First-principles data

HSE06+D3 predicts that Sb2TeS2 (R3m) has a calculated direct band gap of 0.87 eV, a mass density of 5.76 g/cc and an energy relative to competing phases of 49 meV per atom.